Within DFT-r2SCAN, ZnAu2Ca3 (P4/mmm) is found to have a field gradient Vzz (Zn) of 1.22 ×10²¹ V/m², a field gradient's asymmetry (Zn) of 0.00, a quadrupole coupling size (Zn) of 3.60 MHz and a highest NQR line (Zn) of 1.08 MHz.
Within DFT-r2SCAN, Ga4Sc2Sr (Immm) is found to have a shear modulus of 36.3 GPa, a Young's modulus of 91.5 GPa, a Poisson ratio of 0.26, a density of 4.93 g/cm³, a hydrostatic bulk modulus of 61.0 GPa and a universal anisotropy index of 2.1.
Within DFT-r2SCAN, RuNiSrAs2 (I-4m2) is found to have a mean spins with what they induce (Ni) of 0.49 μB.
Within r2SCAN+rVV10 shifted to the HSE06 gap, IrHgTlCl6 (P312) is found to have a refractive index at long wavelengths of 2.04, an electronic permittivity of 4.16, a refractive index at 589 nm of 2.13, a birefringence at long wavelengths of 0.069, a birefringence at 589 nm of 0.091 and a Abbe number of 14.
C6H8N2O3S (P2_1/c) was studied in DFT-HSE06, where its calculated least direct gap equals 4.43 eV and its calculated band gap with spin-orbit coupling equals 4.41 eV.
Within r2SCAN+rVV10, PbTiO3 (C2/m) is found to have a field gradient Vzz (Pb) of -20.1 ×10²¹ V/m², a field gradient's asymmetry (Pb) of 0.69, a field gradient Vzz (Ti) of -2.35 ×10²¹ V/m², a field gradient's asymmetry (Ti) of 0.32, a quadrupole coupling size (Ti) of 14.0 MHz and a highest NQR line (Ti) of 2.97 MHz.
Within r2SCAN+rVV10, NiRb2S2 (Immm) is found to have an electrons per atom (filled shells, Rb 4p) of 6.0, a band centre from the valence band top (filled shells, Rb 4p) of -11.77 eV, an electrons per atom (filled shells, Ni 3d) of 8.8, a band centre from the valence band top (filled shells, Ni 3d) of -1.36 eV, an electrons per atom (filled shells, S 3p) of 5.0 and a band centre from the valence band top (filled shells, S 3p) of -2.97 eV.
C7H6BrCl (Pna21) was studied in r2SCAN+rVV10, where its field gradient Vzz (Br) equals 72.8 ×10²¹ V/m², its field gradient's asymmetry (Br) equals 0.08, its quadrupole coupling size (Br) equals 543 MHz, its highest NQR line (Br) equals 272 MHz, its field gradient Vzz (Cl) equals 33.9 ×10²¹ V/m² and its field gradient's asymmetry (Cl) equals 0.03.
Within DFT-r2SCAN, GaIn2Pd2Ba (P4/mmm) is found to have a unscreened plasma energy of free electrons of 4.20 eV, a least unscreened plasma energy over polarisations of 2.73 eV, a lowest plasmon of 10.84 eV, a plasmonic quality −ε1/ε2 at 633 nm of 0.07, a sunlight absorbed by an opaque piece of 40 % and a daylight through a 10 nm film of 26 %.
Within DFT-HSE06, C7H9NO6S (P-1) is found to have a calculated band gap of 4.28 eV.
Hf5CaN6 (C2/m) was studied in DFT-r2SCAN, where its interband ε2 (0.5 eV) equals 70, its interband ε2 (0.75 eV) equals 50, its interband ε2 (1 eV) equals 17, its interband ε2 (1.25 eV) equals 7.4, its interband ε2 (1.5 eV) equals 3.9 and its interband ε2 (2 eV) equals 1.5.
TlPbTeI (R3m) was studied in r2SCAN+rVV10 shifted to the HSE06 gap, where its calculated onset above band gap equals 0.53 eV, its onset of direct absorption at 10 per μm equals 2.46 eV, its direct absorption at 589 nm equals 1.6 per μm and its efficiency of an ideal solar cell 0.5 μm thick by direct absorption equals 19.7 %.